(111)-oriented Ga₃Ru surface (space group P4₂/mnm), top layer 2 Ga, then Ru, from the bulk band edges / HSE06 / EA 3.81 eV
(011)-oriented Cs₂Mn₃Te₄ surface (space group Ibam), top layer Mn, then Te, from the bulk band edges / HSE06 / EA 3.04 eV
(110)-oriented AlInN₂ surface (space group Pna2₁), top layer In, then N, from the bulk band edges / r2SCAN / EA 3.69 eV
BiVO4 (space group Pbcn), (010) surface, ending in 2 O over Bi, from the bulk band edges / r2SCAN / EA 4.85 eV
(100)-oriented F₁₁YZr₂ surface (space group Ibam), top layer F (out of ZrF), then 2 F, Zr (out of ZrF) and 2 F, from the bulk band edges / HSE06 / EA 4.26 eV
IrV3O9 (space group C2/c), (001) surface, ending in half a plane of IrO over O, from the bulk band edges / HSE06 / EA 5.16 eV
(201̄)-oriented Ag₂In₂S₃Se surface (space group C2), top layer Ag, then S, from the bulk band edges / r²SCAN+rVV10 / EA 5.08 eV
(110)-oriented Co₃Rb₂S₄ surface (space group Ibam), top layer Rb, then 2 S, from the bulk band edges / r2SCAN / EA 3.11 eV
(0001)-oriented potassium arsenide surface (space group P6₃/mmc), top layer K, then KAs, from the bulk band edges / HSE06 / EA 1.64 eV
CaZrO3 (space group R-3c), (10-14) surface, ending in O over CaZrO, from the bulk band edges / r2SCAN / EA 1.97 eV
(0001)-oriented SSb₂Te₂ surface (space group R3̄m), top layer Te, then Sb, from the bulk band edges / r²SCAN+rVV10 / EA 4.39 eV
(010)-oriented Cl₄MgNa₂ surface (space group Pbam), top layer Cl, then Na, from the bulk band edges / r2SCAN / EA 1.44 eV
(112̄0)-oriented aluminum iodate surface (space group P6₃), top layer a half-occupied layer of Al, then O, from the bulk band edges / r2SCAN / EA 4.07 eV
(100)-oriented BaO₁₂Sr₃Ti₄ surface (space group I4mm), top layer Ti₄O₈, then BaSr₃O₄, from the bulk band edges / r2SCAN / EA 4.30 eV
(0001)-oriented δ-gallium(II) selenide surface (space group P6₃mc), top layer Se, then Ga, from the bulk band edges / HSE06 / EA 3.63 eV [experiment: GaSe (phase not stated): electron affinity 3.35 eV]
(110)-oriented strontium hexafluorozirconate surface (space group Cmme), top layer F, then F and F, from the bulk band edges / HSE06 / EA 1.75 eV
Li2Ti6O13 (space group C2/m), (20-1) surface, ending in Li (out of LiO) over O, O (out of LiO) and Ti, from the bulk band edges / r2SCAN / EA 2.76 eV
(101̄)-oriented CeCsF₅ surface (space group P2₁/c), top layer F (out of 3 F), then F, a half-occupied layer of F, 2 F, F, CsCeF₃, Cs₂Ce₂F₂, CsCeF₃, F, 2 F and 3 F, from the bulk band edges / r2SCAN / EA 6.08 eV
CuMg2V2O8 (space group P21/c), (10-1) surface, ending in O over O and O, from the bulk band edges / r2SCAN / EA 6.01 eV
(011̄5)-oriented 3R-silver aluminum oxide surface, top layer a half-occupied layer of Ag, then O, from the bulk band edges / r2SCAN / EA 2.82 eV
(100)-oriented MgO₆Ru₂ surface (space group P4₂/mnm), top layer 2 O, then O, from the bulk band edges / r2SCAN / EA 6.26 eV
(111̄)-oriented AsBe₂P₃Sn₂ surface (space group C2), top layer P, then Be, from the bulk band edges / r2SCAN / EA 4.14 eV
Sr6Pt(CN2)2N3 (space group P21212), (110) surface, ending in Sr over N, Sr, N and 2 N, from the bulk band edges / r2SCAN / EA 1.93 eV
Mg4TiN4 (space group P-1), (10-1) surface, ending in Mg over N, Mg, N, Mg and MgN, from the bulk band edges / HSE06 / EA 1.99 eV